Calculations on a free-standing (110) slab of tetragonal (P42/nmc) Hf0.5Zr0.5O2 with 6 cation layers (indexed on a 3.6 × 3.6 × 5.2 Å cell, Hf and Zr in alternate planes, with 2 × (O replaced by 2 F) on each face per 26 Å² cell) with r2SCAN+rVV10 (remark: not checked against measurements; it may have no barrier to the lower form; only metastable) yield a mean bond length of F bound to 2 cations (at the surface) of 2.11 Å, a mean Bader charge of F bound to 2 cations (at the surface) of -0.74 e, a mean bond length of O bound to 3 cations (at the surface) of 2.10 Å and a mean Bader charge of O bound to 3 cations (at the surface) of -1.32 e.
Calculations on a free-standing (011) film of 6 cation layers cut from polar orthorhombic (Pca21) HfO2 (polar axis c, with 1 × (F⁻ added on the positive face and O replaced by F on the negative face) per 37 Å² cell) with r2SCAN+rVV10 (remark: not checked against measurements) yield a mean bond length of F bound to 2 cations (at the polarization's negative face) of 2.18 Å, a mean Bader charge of F bound to 2 cations (at the polarization's negative face) of -0.78 e, a mean bond length of O bound to 2 cations (at the polarization's negative face) of 2.02 Å, a mean Bader charge of O bound to 2 cations (at the polarization's negative face) of -1.27 e, a mean bond length of O bound to 3 cations (at the polarization's negative face) of 2.11 Å and a mean Bader charge of O bound to 3 cations (at the polarization's negative face) of -1.31 e.
Calculations on a free-standing (001) slab of polar orthorhombic (Pca21) ZrO2 with 6 cation layers (polar axis c, 1×2 cell, with 3 × (F⁻ added on the positive face and O replaced by F on the negative face) per 53 Å² cell) with r2SCAN+rVV10 (remark: not checked against measurements) yield a mean bond length of F bound to 2 cations (at the polarization's negative face) of 2.17 Å, a mean Bader charge of F bound to 2 cations (at the polarization's negative face) of -0.76 e, a mean bond length of O bound to 2 cations (at the polarization's negative face) of 1.98 Å, a mean Bader charge of O bound to 2 cations (at the polarization's negative face) of -1.23 e, a mean bond length of O bound to 3 cations (at the polarization's negative face) of 2.16 Å and a mean Bader charge of O bound to 3 cations (at the polarization's negative face) of -1.33 e.